1. SrMg₂InGe in I4mm, neutral Mg_In, periodic cell with 25 atoms: optB88-vdW density of states within about 0.4 eV of the Fermi level 0.283 states/eV per atom
2. NbS2 in R-3m: r²SCAN+D3(BJ) density of states within about 0.4 eV of the Fermi level 0.508 states/eV per atom
3. LaY₄Se₅ in R3̄m, neutral V_Se (site 2 of 3), periodic cell with 30 atoms: r²SCAN+SOC density of states within about 0.4 eV of the Fermi level 0.521 states/eV per atom
4. Y3Zn2Ga in P4/mmm, neutral O interstitial, 24-atom cell: HSE12s density of states within about 0.4 eV of the Fermi level 0.545 states/eV per atom